formula, system, functional, remark, result
(0001) surface of AlN with three fluorine atoms for every four outermost aluminum atoms, "surface Al atom (bonded to 3 N and F; 1.8 Å below the adsorbate-free surface's top heavy atom) beside intact adsorbed acetic acid, adsorbate coverage of 1.00 per nm²", r2SCAN ΔSCF on r2SCAN+rVV10 geometries, "its lab check passed, but had no case like this; the slab has an unscreened polarization field; the slab's own field lowers the top's lines by roughly 0.55 eV against the substrate's; a bond of the surface opens", core-level Al 2p3/2 binding-energy shift (relative to the substrate's own line) 0.89 eV; initial-state part of the Al 2p3/2 shift (relative to the substrate's own line) 0.60 eV
amorphous HfO₂ with 6.7 OH groups/nm², "Al atom (bonded to C and 2 Cl, and to 2 O of the surface) of intact adsorbed AlMeCl2, adsorbate coverage of 0.84 per nm²", r2SCAN ΔSCF on r2SCAN+rVV10 geometries, "not checked against measurements; one small patch, and a learned potential made the glass; partly dissociated, with a bond stretched by over 18%", core-level Al 2p3/2 binding-energy shift (relative to Al bonded to C and 2 Cl in gaseous AlMeCl2) -2.99 eV; initial-state part of the Al 2p3/2 shift (relative to Al bonded to C and 2 Cl in gaseous AlMeCl2) -1.86 eV; final-state (screening) part of the Al 2p3/2 shift (relative to Al bonded to C and 2 Cl in gaseous AlMeCl2) -1.13 eV
"hydroxylated α-Al2O3(0001), with 15.3 bridging OH per nm²", "Al atom (bonded to 3 I, and to 3 O of the surface) of intact adsorbed AlI3, coverage 0.73 per nm²", r2SCAN ΔSCF on r2SCAN+rVV10 geometries, not checked against measurements, core-level Al 2p3/2 binding-energy shift (relative to Al bonded to 3 I in gaseous AlI3) -2.85 eV; initial-state part of the Al 2p3/2 shift (relative to Al bonded to 3 I in gaseous AlI3) -2.18 eV; final-state (screening) part of the Al 2p3/2 shift (relative to Al bonded to 3 I in gaseous AlI3) -0.67 eV
α-cristobalite SiO₂(101) with 4.9 Q³ silanols/nm², "Al atom (in a molecule with no bond to the surface; bonded to 3 H and N) of intact adsorbed AlH3(NMe3), adsorbate coverage of 0.61 per nm²", HSE06 ΔSCF on r2SCAN+rVV10 geometries, not checked against measurements, core-level Al 2p3/2 binding-energy shift (relative to Al bonded to 3 H and N in gaseous AlH3(NMe3)) 0.84 eV